First-principles data

H-passivated Si(100)-2×1 surface made up of H–Si–Si–H dimers, band of the bend of SiH bonded to three Si (2 modes per cell) at the reacting site before the step Si-H* + BCl3 → Si-BCl2* + HCl, computational cell 1.2 nm² in area; r²SCAN+rVV10 (remark: not checked against measurements; this method's intensities are noisy on Si and Ge, and weak ones by twofold or more); infrared band strength per cell for out-of-plane polarisation 0.9 km/mol
InP(100)-(2×2), ending in P dimers with one H each, band of the bend of PH bonded to two In and P (the lower in wavenumber of 2 such; 4 modes per cell), computational cell 1.4 nm² in area; DFT-PBEsol (remark: not checked against measurements); infrared band strength per cell for out-of-plane polarisation 0.1 km/mol
amorphous Al2O3 with 7.2 OH per nm², band of the O-H stretch of hydrogen-bonded OH bonded to three Al (one mode per cell), 1.1 nm² cell; DFT-PBEsol (remark: not checked against measurements; one small patch, and a learned potential made the glass; rough, from few k-points); I_IR per cell (in-plane, x + y) 4600 km/mol
β-Si3N4(0001) with 6.0 NH2 and 6.0 NH per nm², band of the antisymmetric N-H stretch of weakly hydrogen-bonded NH2 bonded to Si (one mode per cell) at the reacting site after the step N-H* + SiMe3Cl → N-SiMe2Cl* + CH4, 1.5 nm² cell; DFT-PBEsol (remark: not checked against measurements; the product may have lower forms; rough, from few k-points); I_IR per cell (in-plane, x + y) 240 km/mol
(10-10) surface of AlN with one NH2 group bonded to each outermost aluminum and one hydrogen atom to each outermost nitrogen, band of the Si-N stretch of NH bonded to Al and Si (mixed with the skeletal bend at Si bonded to three C and N; bend of NH bonded to three Al; one mode per cell) at the reacting site after the step N-H* + SiMe3(NMe2) → N-SiMe3* + HNMe2, computational cell 0.9 nm² in area; DFT-PBEsol (remark: not checked against measurements; the product may have lower forms); infrared band strength per cell for out-of-plane polarisation 87 km/mol
germanium (100)-(2×1) surface with one OH group and one hydrogen atom per dimer and the groups lined up on one side of the row, band of the rock of CH3 bonded to C (mixed with the rock of CH3 bonded to N; the highest in wavenumber of 3 such; 4 modes per cell) at the reacting site after the step O-H* + Hf(NEtMe)4 → O-Hf(NEtMe)3* + HNEtMe, computational cell 1.3 nm² in area; DFT-PBEsol (remark: not checked against measurements; the product may have lower forms); infrared band strength per cell for out-of-plane polarisation 5.6 km/mol
hydroxylated (-111) face of monoclinic-phase HfO2 with singly coordinated OH at 2.3 nm⁻² and bridging OH at 2.3 nm⁻², band of the torsion of OH bonded to Hf (mixed with the Hf-O stretch of OH bonded to Hf; one mode per cell) at the reacting site before the step O-H* + SiMe2(NMe2)2 → O-SiMe2(NMe2)* + HNMe2, computational cell 1.3 nm² in area; DFT-PBEsol (remark: not checked against measurements; rough, from few k-points); I_IR per cell (in-plane, x + y) 45 km/mol
a-SiO2 (4.1 OH/nm²), band of the O-H stretch of weakly hydrogen-bonded OH bonded to Si (one mode per cell) at the reacting site after the step O-H* + SiMe3Cl → O-SiMe3* + HCl, computational cell 1.5 nm² in area; DFT-PBEsol (remark: not checked against measurements; one small patch, and a learned potential made the glass; the product may have lower forms; rough, from few k-points); I_IR per cell (in-plane, x + y) 680 km/mol